Calculated properties

[GW (G0W0@HSE06)] O16Ru7Ti [#71]: magnitude of the valence-band-edge exchange splitting = 0.00 eV, absolute energy difference between the majority- and minority-spin CBMs = 0.08 eV, renormalisation factor Z at the valence-band maximum = 0.74, QP weight at the CBM = 0.75